Computed values

hexagonal Mo₂Te₆W (space group P-6m2) by r2SCAN+D4 → decomposition energy ΔEd (compound minus competing phases) 35 meV/atom
rhombohedral GaH₂Na₂Zn (space group R3m) by r2SCAN → decomposition energy ΔEd (compound minus competing phases) 77 meV/atom
orthorhombic Hg₂Na₃Pb₂Tb (space group Fmm2) by r2SCAN → decomposition energy ΔEd (compound minus competing phases) 5 meV/atom, total DOS at the Fermi energy 0.26 per eV per atom
tetragonal ordered Ga₀.₅Al₀.₅ (space group I4/mmm) by r2SCAN → decomposition energy ΔEd (compound minus competing phases) 48 meV/atom, total DOS at the Fermi energy 0.33 per eV per atom
orthorhombic B₂Be (space group Cmcm) by r2SCAN → decomposition energy ΔEd (compound minus competing phases) -41 meV/atom, total DOS at the Fermi energy 0.08 per eV per atom
tetragonal NbSb₂TiZr₂ (space group P-4m2) by r2SCAN → decomposition energy ΔEd (compound minus competing phases) -11 meV/atom, total DOS at the Fermi energy 0.60 per eV per atom
α-Ga₂O₃ (space group R-3c) by r2SCAN → decomposition energy ΔEd (compound minus competing phases) 18 meV/atom
orthorhombic AlCdSbTe (space group Pmn2₁) by r2SCAN → decomposition energy ΔEd (compound minus competing phases) 8 meV/atom
hexagonal Cu₂LaNaSb₂ (space group P-6m2) by r2SCAN → decomposition energy ΔEd (compound minus competing phases) 49 meV/atom, total DOS at the Fermi energy 0.19 per eV per atom
orthorhombic FeNbP (space group Pnma) by r2SCAN → decomposition energy ΔEd (compound minus competing phases) -49 meV/atom, total DOS at the Fermi energy 0.26 per eV per atom
trigonal F₆KNaSi (space group P312) by r2SCAN → decomposition energy ΔEd (compound minus competing phases) 23 meV/atom
hexagonal C₄MoNbZr₂ (space group P-6m2) by r2SCAN → decomposition energy ΔEd (compound minus competing phases) 41 meV/atom, total DOS at the Fermi energy 0.42 per eV per atom
Ba3BiN (space group R3m) by r2SCAN+rVV10 → decomposition energy ΔEd (compound minus competing phases) 55 meV/atom
triclinic O₂Sc₂Se₁₁Ta₄ (space group P-1) by r2SCAN+rVV10 → decomposition energy ΔEd (compound minus competing phases) 61 meV/atom
monoclinic Co₂CsNbSe₆ (space group C2) by r2SCAN → decomposition energy ΔEd (compound minus competing phases) 27 meV/atom
tetragonal AgBr₄KNa₂ (space group I-4m2) by r2SCAN+rVV10 → decomposition energy ΔEd (compound minus competing phases) 44 meV/atom
PdH (space group P63mc) by r2SCAN → decomposition energy ΔEd (compound minus competing phases) 54 meV/atom, total DOS at the Fermi energy 0.23 per eV per atom
ThOTe (space group P4/nmm) by rev-vdW-DF2 → decomposition energy ΔEd (compound minus competing phases) -98 meV/atom
Th2ReN3 (space group Immm) by r2SCAN+rVV10 → decomposition energy ΔEd (compound minus competing phases) 65 meV/atom
Pb3MgNb2O9 (space group C2/m) by r2SCAN → decomposition energy ΔEd (compound minus competing phases) 39 meV/atom
Hg3SbS4Cl (space group P63mc) by r2SCAN+rVV10 → decomposition energy ΔEd (compound minus competing phases) 23 meV/atom
tetragonal Ag₁₅H₂Pd (space group I4/mmm) by r2SCAN → decomposition energy ΔEd (compound minus competing phases) 43 meV/atom, total DOS at the Fermi energy 0.25 per eV per atom
trigonal Ac₃Ir (space group P-3m1) by r2SCAN → decomposition energy ΔEd (compound minus competing phases) 61 meV/atom, total DOS at the Fermi energy 0.93 per eV per atom
tetragonal Mg₄NO₄Sc (space group I4/mmm) by r2SCAN → decomposition energy ΔEd (compound minus competing phases) 43 meV/atom
tetragonal Al₂Re₈RuSi₃ (space group P4mm) by r2SCAN → decomposition energy ΔEd (compound minus competing phases) 8 meV/atom, total DOS at the Fermi energy 0.29 per eV per atom
tetragonal PdZr₂ (space group I4/mcm) by r2SCAN → decomposition energy ΔEd (compound minus competing phases) 15 meV/atom, total DOS at the Fermi energy 1.03 per eV per atom
W(PO4)N (space group Cmc21) by r2SCAN → decomposition energy ΔEd (compound minus competing phases) -14 meV/atom
rhombohedral IrLi₃Si (space group R3m) by r2SCAN → decomposition energy ΔEd (compound minus competing phases) -35 meV/atom, total DOS at the Fermi energy 0.31 per eV per atom
trigonal ClH₃Si₅ (space group P3) by HSE06+D3 → decomposition energy ΔEd (compound minus competing phases) 82 meV/atom
rhombohedral B₂O₆PbZn (space group R-3) by HSE06 → decomposition energy ΔEd (compound minus competing phases) 40 meV/atom
Mg3B4 (space group Immm) by r2SCAN → decomposition energy ΔEd (compound minus competing phases) 97 meV/atom, total DOS at the Fermi energy 0.16 per eV per atom
orthorhombic AuNaS (space group Cmcm) by r2SCAN+rVV10 → decomposition energy ΔEd (compound minus competing phases) 31 meV/atom